Within PBEsol, AuCuSn8 (C222) (remark: doubtful: it includes the strain energy of another functional's geometry) is found to have a ΔHf of -0.04 eV atom⁻¹.